Within r2SCAN+SOC, MoVAl6 in P4/mmm, #123 is found to have a density of states within about 0.2 eV of the Fermi level of 0.451 states/eV per atom.
La2MgZnN in P4/mmm, #123 (P = 1.5 GPa) was studied in HISS, where its density of states within about 0.2 eV of the Fermi level equals 0.539 states/eV per atom.
Within r2SCAN+rVV10, WRuIrCu in Pmmm is found to have a density of states within about 0.2 eV of the Fermi level of 0.525 states/eV per atom, a mean Fermi velocity of 3.758 10⁵ m/s, a Drude plasma energy (mean over directions) of 4.135 eV and a resistivity times mean free path, ρλ (mean over directions) of 14.96 10⁻¹⁶ Ω m².
iron(III) selenide in R-3c, #167 was studied in r2SCAN, where its density of states within about 0.2 eV of the Fermi level equals 0.509 states/eV per atom.